Calculated properties

[r²SCAN+rVV10] α-SiO2(0001) (quartz, bare siloxane termination + 7.0 adsorbed HCl per nm²), 1.44 nm² cell (remark: a rebuilt layer, which a real surface needn't reach): ⟨q_Bader⟩, added Cl, CN_Si = 1 = -0.78 e, mean length of the Cl-Si bonds formed by added Cl with Si coordination number 1 = 2.063 Å
[r²SCAN+rVV10] fluorinated monoclinic HfO2(001) at 7.6 bridging F per square nanometre, following adsorption of 5.7 HF per square nanometre, 1.05 nm² cell (remark: a rebuilt layer, which a real surface needn't reach; the starting surface has a lower form): ⟨q_Bader⟩, added F, CN_Hf = 1 = -0.73 e, mean length of the F-Hf bonds formed by added F with Hf coordination number 1 = 1.961 Å
[r²SCAN+rVV10] Cl-passivated Si(111) slab, one Cl per top Si atom, with 10.4 Cl per square nanometre adsorbed on it, 1.15 nm² cell (remark: a rebuilt layer, which a real surface needn't reach): ⟨q_Bader⟩, added Cl, CN_Si = 1 = -0.76 e, mean length of the Cl-Si bonds formed by added Cl with Si coordination number 1 = 2.060 Å
[r²SCAN+rVV10] F/NH-terminated β-Si3N4(0001) surface (6.0 F and 6.0 NH per nm²) after replacement of 4.0 N atoms per nm² with 3 F each, 1.50 nm² cell (remark: a rebuilt layer, which a real surface needn't reach): ⟨q_Bader⟩, added F, CN_Si = 1 = -0.87 e, mean length of the F-Si bonds formed by added F with Si coordination number 1 = 1.578 Å
[r²SCAN+rVV10] initially clean α-Al2O3(0001) surface with 0.7 O atoms per nm² each replaced by 2 Cl, 1.37 nm² cell: ⟨q_Bader⟩, added Cl, CN_Al = 1 = -0.85 e, mean length of the Cl-Al bonds formed by added Cl with Al coordination number 1 = 2.102 Å
[r²SCAN+rVV10] initially bare AlN(10-10) surface at HF coverage of 1.1 nm⁻², 0.93 nm² cell: ⟨q_Bader⟩, added F, CN_Al = 1 = -0.90 e, mean length of the F-Al bonds formed by added F with Al coordination number 1 = 1.669 Å
[r²SCAN+rVV10] originally adsorbate-free (111) facet of bixbyite In2O3 after an uptake of 3.4 HBr per nm², 1.78 nm² cell: ⟨q_Bader⟩, added Br, CN_In = 2 = -0.58 e, mean length of the Br-In bonds formed by added Br with In coordination number 2 = 2.790 Å
[r²SCAN+rVV10] Al(111) surface carrying 14.5 adsorbed hydrogen atoms per nm², with no termination before adsorption, 0.83 nm² cell (remark: a rebuilt layer, which a real surface needn't reach): average net charge from Bader analysis per added H atom coordinated by 2 Al and located over 0.6 Å lower than at least one of them = -0.84 e, average d(H–Al) (added H bound to 2 Al, one or more of which sit over 0.6 Å above it) = 1.762 Å